DFT results

We ran r2SCAN+U on NpSnBr6 (space group P-31c) and found that its net magnetization is 0.4 Bohr magnetons per atom.